DFT results

PBEsol+D3(BJ) predicts that RbICl (Cmcm) (remark: doubtful: it includes the strain energy of another functional's geometry) has an energy of mixing from RbCl2 and RbI2 in the I4/mmm structure of -7.079 meV/atom.